gaseous SiH3(NCO), name: (isocyanato)silane / binary-encounter-Bethe (BEB) theory on Hartree-Fock orbitals with an ωB97M-V threshold (remark: this method missed its lab check) / maximum total ionisation cross section by electron impact: 8.05 Å²
HfZrO4 (hafnium zirconate) [Pc], W–vacancy complex (W_Hf–V_O), polar orthorhombic phase, Hf and Zr in alternate (001) planes, charge -1, spin 1/2, on the O site with 1 Hf and 2 Zr at a mean 2.11 Å, about C1 symmetry, nucleus: Zr with 6 O at 2.15 to 2.40 Å and 1 W at 2.81 Å, 2.81 Å from the atom with the most spin / r2SCAN on HSE06 geometries (remark: this charge is never the stable one; the ground state is unsure) / local spin population from Voronoi analysis: -0.028 electrons
the reaction Ru(EtCp)2* + O* → Ru(EtCp)* + cyclo[C(CH2CH3)(O)CHCHCHCH]* on Ru(10-15) precovered with 5.9 O per nm², 1.69 nm² cell / RPBE//rev-vdW-DF2 (remark: the layer rearranges into a higher form than its reference, and a lower one may exist; the search may have missed a lower arrangement of the layer; only an estimate, as no saddle converged; the clean surface's cell may differ in width; the clean surface's value is doubtful) / transition-state destabilization relative to the clean surface, both energies referenced to the gas (positive = less stable): 1.95 eV
free-standing (0001) La2O3 slab (hexagonal, P-3m1) comprising 6 cation layers, indexed on a 3.9 × 3.9 × 6.1 Å cell, 2×2 cell, bare, doped with 2 N for O and 1 O vacancy per 53 Å² cell, dopants in the middle layers / LDA on r2SCAN+rVV10 geometries (remark: not checked against measurements) / ΔE_sol (reactant NH3, product H2O): 3.915 eV per N / absolute difference in vacuum-level step between the doped and undoped films: 0.41 eV